Simulation summary

- B4N3P (space group Imm2): r2SCAN-L (remark: doubtful: it includes the strain energy of another functional's geometry) excess enthalpy over a mechanical mixture of Fmm2 BN and Fmm2 BP 292.0 meV atom⁻¹